Formula, Space group, System, Method, Remark, Result
VSn4S10, No. 164, lattice parameters set to VSn4Se10 values, rVV10, -, density of states within about 0.4 eV of the Fermi energy 0.249 states/eV per atom; degree of spin polarisation around E_F 74.34 %; maximum local spin moment 1.467 μB
LiMgCoPb, No. 216, -, PBEsol, -, volume per atom 15.8 Å³/atom
AlNbO4, No. 18, "+1% (100) biaxial strain, out-of-plane dimension fixed", GW (G0W0@r2SCAN), -, calculated lowest direct bandgap 4.181 eV
MgPb3Sn2S6, No. 156, biaxially strained by -0.5% in the (0001) plane, PBE0, -, calculated band gap 0.78 eV
Mo3Ru2Cu3, R32, -, LDA, doubtful: it includes the strain energy of another functional's geometry, formation energy per atom 0.27 eV per atom
MgZn5Se2Te4, No. 156, biaxially strained by -2.4% in the (0001) plane, HSE06, -, electron effective mass m* 0.15 m₀
Ir4NiCu, No. 156, lattice parameters set to Co4NiCu values, SCAN, -, density of states within about 0.2 eV of the Fermi energy 0.854 states/eV per atom
La3In4Ge2, C2/m, -, PBEsol, -, volume per atom 26.6 Å³/atom
W2CrTe4Se2, No. 156, FM ordering, r2SCAN+rVV10, -, magnetic moment 0.23 μB/atom
ZrNbSi2P2, No. 99, -, PBEsol, -, calculated density 5.324 g/cm3; average nearest-neighbor distance ⟨d_NN⟩ 2.567 angstrom; lattice parameter a 3.443 angstrom; lattice constant c 7.952 angstrom; average of the 9 shortest interatomic distances from the P site 2.777 angstrom
MoGa12, No. 204, -, r2SCAN, doubtful, volume per atom 17.7 Å³/atom
ZrHfSe2Te2, P2/m, +3% uniaxial strain along [100], HSE06, -, calculated band gap 0.00 eV